{"formula": "β-Si3N4(10-10) with 4.5 NH2 and 4.5 NH per nm²", "case": "etch step (*N)2SiF2 + HF(g) + NH3(g) → (*N)SiF3 + *NH + NH3(g) (HF breaking the Si-N back bond, with NH3 as the proton's relay; once the site has reacted with 1 HF), 1.32 nm² cell", "xc": "r2SCAN+rVV10", "remark": "not checked against measurements; a proton is already shared or passed in the adsorbed state", "co-adsorption energy of both molecules before reaction (negative if bound) [eV]": -1.61}
{"formula": "α-cristobalite SiO2(101) slab terminated by 4.9 single Si–OH groups per nm² of surface", "case": "etch step (*CH2)Si(CH3)3 + HF(g) + H2O(g) → *CH3 + H2O(g) + SiF(CH3)3(g) (HF breaking the last Si-C back bond, with H2O as the proton's relay), 1.63 nm² cell", "xc": "HSE06-D3(BJ)//r2SCAN+rVV10 with a CCSD(T) cluster correction", "remark": "not checked against measurements", "co-adsorption energy of the two reactant molecules (negative if bound) [eV]": -1.26, "E_rxn (non-interacting products minus non-interacting reactants) [eV]": -1.23, "energy change on forming the adsorbed products from the separated reactants [eV]": -2.00, "ΔE_des for removal of both gas-phase products [eV]": 0.77}
{"formula": "Ge(100)-(2×1), with one OH and one H on each dimer, and every OH on the same side of the row", "case": "etch step (*Ge)2(*GeH)Ge(OH) + HF(g) + H2O(g) → (*Ge)2GeF(OH) + *GeH2 + H2O(g) (HF breaking the Ge-Ge dimer bond, with H2O as the proton's relay), at the Ge that starts bonded to O at 1.80, Ge at 2.44, Ge at 2.45 and Ge at 2.51 Å, whose 2.51 Å bond breaks, 1.28 nm² cell", "xc": "r2SCAN+rVV10", "remark": "not checked against measurements", "co-adsorption energy of the two reactant molecules (negative if bound) [eV]": -1.62, "E_rxn (non-interacting products minus non-interacting reactants) [eV]": -0.59, "energy change on forming the adsorbed products from the separated reactants [eV]": -1.19, "desorption energy E_des of the volatile product [eV]": 0.60}